First-principles data

[harmonic transition-state theory on r2SCAN+rVV10//rev-vdW-DF2] the reaction CH3C(CH2)CH3* → CH3C(CH2)CH2* + H* on Ru(10-15) (remark: the same calculation in rev-vdW-DF2 missed its lab check on barriers): log10 of the forward rate constant in s⁻¹ (200 °C) = 12.2, log10 of the forward rate constant in s⁻¹ (300 °C) = 12.3, log10 of the forward rate constant in s⁻¹ (400 °C) = 12.4, log10 of the backward rate constant in s⁻¹ (300 °C, per site at unit coverages) = 5.4, log10 of the reaction probability per collision from the gas (300 °C) = 0.0
[ωB97M-V//ωB97X-D3(BJ)] bond cleavage in gaseous SbOCl⁻ yielding SbCl⁻ and a neutral O atom (remark: not checked against measurements): dissociation energy at 0 K = 4.75 eV